Computed values

HBr phase III in Cmc21 was studied in optB86b-vdW, where its net magnetic moment equals 0.00 μB/atom.
tetragonal SrAgSeF in P4/nmm was studied in HSE06, where its net magnetic moment equals 0.00 μB/atom.
tetragonal CuCo2O4 (copper cobaltite) in I41/amd was studied in r2SCAN, where its net magnetic moment equals 0.00 μB/atom.
monoclinic BeSbF5 in P21 was studied in r2SCAN, where its net magnetic moment equals 0.00 μB/atom.
Within r2SCAN, cubic GdIr in Pm-3m is found to have a net magnetic moment of 3.44 μB/atom.
orthorhombic Eu3HF5 in Amm2 was studied in r2SCAN, where its net magnetic moment equals 2.33 μB/atom.
Within PBE, cubic AlZrF6 in Fm-3m is found to have a net magnetic moment of 0.12 μB/atom.
cubic LiYPd2 in Fm-3m was studied in PBE, where its net magnetic moment equals 0.00 μB/atom.
Within PBE, orthorhombic ordered Ba0.5Sr0.5CaSn in Pmn21 is found to have a net magnetic moment of 0.00 μB/atom.
Within r2SCAN, TiPtPb in F-43m is found to have a net magnetic moment of 0.00 μB/atom.
Within PBE, AgBa2ReO6 in Fm-3m is found to have a net magnetic moment of 0.00 μB/atom.
hexagonal LiF (lithium fluoride) in P63/mmc was studied in r2SCAN, where its net magnetic moment equals 0.00 μB/atom.
Within PBE, hexagonal RbSrCoH6 in P63mc is found to have a net magnetic moment of 0.00 μB/atom.
Within r2SCAN, rhombohedral TmBiO3 in R-3 (remark: 4f moments left out) is found to have a net magnetic moment of 0.00 μB/atom.
tetragonal YNi2Sn2 in I4/mmm was studied in r2SCAN, where its net magnetic moment equals 0.00 μB/atom.
monoclinic OsSb2Te in C2 was studied in r2SCAN+rVV10, where its net magnetic moment equals 0.00 μB/atom.